crystal	space group	theory	largest atomic spin magnetic moment [μ_B]
As$_8$Fe$_5$La$_4$	Amm2	PBE	1.820